Compound	Symmetry	Case	Method	Remark	Result
SrInN	P4/nmm	(100) surface, 7.7 Å film	r2SCAN	-	average distance from each atom to its closest neighbor 2.190 Å; film thickness (nucleus to nucleus) 6.287 Å; closest atom–atom distance 2.028 Å
AgSr₄	R-3m, rhombohedral	substitutional Au on the Ag site, substituted fraction x = 1/7	HSE06	-	electronic DOS in a window of about ±0.4 eV centered on the Fermi energy 0.893 states/eV per atom
Sr₆SiSn₂	P31m, trigonal	neutral Sr vacancy (11-fold site), 27-atom cell, μi = μi(pure element)	PET-OMat-S (machine-learned potential)	doubtful: a label or description may not fit the structure that was computed	formation energy E_f 1.32 eV
Zn₂CoFeHf₈	I4/mmm, tetragonal	-	SevenNet-0 (machine-learned potential)	-	V/N 18.8 Å³/atom
NiMo₄Ta₅ (110)	P4/mmm, tetragonal	d_slab = 4.5 Å	r2SCAN	-	average distance from each atom to its closest neighbor 2.573 Å; film thickness (nucleus to nucleus) 2.149 Å; closest atom–atom distance 2.477 Å
In₄IrCa	Pmma, orthorhombic	-	LDA	-	V/N 22.0 Å³/atom
hexagonal gadolinium(III) oxide (11-20)	-	d_slab = 3.7 Å	PBEsol	-	maximum local spin moment 6.787 Bohr magnetons
Ti₃ZrTe₈	-	neutral Ti vacancy in a sheet, 36-atom cell, μi = μi(pure element)	PET-OMat-S (machine-learned potential)	-	formation energy E_f 3.61 eV
CsRbAg6Te3S	Cm	-	HISS+SOC	-	V/N 37.3 Å³/atom
GeS (germanium(II) sulfide)	Amm2, orthorhombic	neutral Ge on the S site (4-fold site), germanium-rich, 24 atoms/cell	HSE06	doubtful: it includes the strain energy of another functional's geometry	formation energy E_f 2.03 eV
La₂SrP₂N₆	P-1, triclinic	neutral P vacancy, periodic cell with 33 atoms	vdW-DF-C09	doubtful	calculated width of the largest electronic gap close to EF 0.728 eV
Pt7Ag	Fm-3m	neutral H interstitial, 32-atom cell	PBEsol	-	electronic DOS in a window of about ±0.4 eV centered on the Fermi energy 1.107 states/eV per atom